hybrid DFT (HSE06) predicts that the (11-20) surface plane of Sr2NiCuP2 (P-6m2, No. 187) (5.9 Å thick layer) (remark: doubtful: it includes the strain energy of another functional's geometry) has a surface energy of 1.00 J/m2.
DFT (PBEsol) gives the (001) surface of RbInPo (Cmcm) (11.0 Å film) a surface energy of 0.29 J/m2.
DFT (PBEsol) predicts that the (010) surface plane of CsLiCd3O4 (Cm, No. 8) (7.5 Å thick layer) has a surface energy of 0.72 J/m2.
DFT (r2SCAN) gives the (001) surface plane of NbAu2 (Cmcm, No. 63) (9.6 Å thick layer) (remark: doubtful: the cells may differ in a second way, such as a distortion that only some of them made, so their differences needn't come from the stated change) a surface energy of 1.07 J/m2.
DFT (PBEsol) gives the (110) surface plane of Ca2Pd3 (Cmce, No. 64) (4.7 Å thick layer) a surface energy of 1.25 J/m2.
MACE-MPA-0 (machine-learned potential) predicts that the (110) surface plane of K2PuCl6 (C2/m, No. 12) (17.6 Å thick layer) has a surface energy of 0.00 J/m2.
PET-OMAD-S (machine-learned potential) gives the (100) surface plane of Hf4ZrC2N3 (C2/m, No. 12) (9.3 Å thick layer) a surface energy of 3.06 J/m2.
vdW-DF-cx gives the (110) surface plane of NbPt2 (I4/mmm, No. 139) (9.6 Å thick layer) (remark: doubtful: it includes the strain energy of another functional's geometry) a surface energy of 2.27 J/m2.